DFT results

1. La3Cu3BiSb3 (R3c), temperature: 900, bands: hse06, carriers: holes, doping: 19: perturbation theory (r²SCAN) AMSET input high-frequency relative permittivity 22.7
2. ordered Sr0.75Ca0.25B2O4 (Pba2): r²SCAN, of the electrons alone, at long wavelengths birefringence Δn 0.139, refractive index n 1.632
3. Ba4RuO6 (R-3c): r²SCAN ΔEf -2.46 eV per atom
4. NaInSb3As (Pnma), temperature: 600, bands: hse06, carriers: electrons, doping: 19: phonons at Γ and the response to a field (r²SCAN) static dielectric constant used in AMSET 17.8, ħω_po 13 meV
5. YBiSb2O8 (P2/c): r²SCAN shear modulus G 44 GPa, E 108 GPa
6. CaZn2N2 (P-3m1), (0001)-oriented surface: r²SCAN surface formation energy 0.93 J/m^2
7. CsYAgTe3 (Cmcm), (130)-oriented surface: r²SCAN+rVV10 surface formation energy 0.41 J/m^2
8. SrLaC4 (I41/amd): r²SCAN ΔEf -0.22 eV per atom
9. Mg3B4O (R-3m), spin-orbit: if heavy: isotropic Eliashberg theory in r²SCAN superconducting critical temperature Tc from the isotropic Eliashberg equations 14.8 K
10. AlSi7C7N (R3m), carriers: electrons: a thermal average over PBEsol's bands (fitted to HSE06's) m*_cond (electrons, HSE06 bands) 0.308 m0
11. InSb4Te7 (P-3m1): r²SCAN+rVV10 intermediate-to-maximum principal plasma frequency ratio 1, flat-surface solar absorptance 35 %, daylight transmittance at a film thickness of 10 nm 9 %, localised surface plasmon Q factor (−ε1/ε2) for 633 nm light 0.00, reflectance at 633 nm 65 %, polarization contrast in reflectance at 633 nm 3 points
12. Ba2BiHgO6 (Fm-3m): r²SCAN average volume per atom 15.7 Å3/atom
13. Y2Si2O7 (Fd-3m): r²SCAN density ρ 5.17 g/cm3, E_compound − E_competing phases 152 meV atom⁻¹, energy of cohesion 6.76 eV per atom; vs measured: Y2Si2O7 (phase not stated): density = 4.06 g/cm³
14. Gd2ZrO5 (Cmcm): Boltzmann equation in r²SCAN (remark: without scattering by spins) anisotropy factor κ_lat(max)/κ_lat(min) at T = 300 K from the BTE with the r2SCAN meta-GGA 1.66, minimum principal component of κph(300 K) from the BTE at the r²SCAN level 6.52 W/(m·K), average lattice thermal conductivity at 300 K (r2SCAN) 9.1 W/(m·K)
15. Mg3H4O (R-3m): r²SCAN+rVV10 shear modulus G 30 GPa, E 70 GPa
16. KCuRh2O4 (P-3m1): r²SCAN+U ΔEf -1.11 eV per atom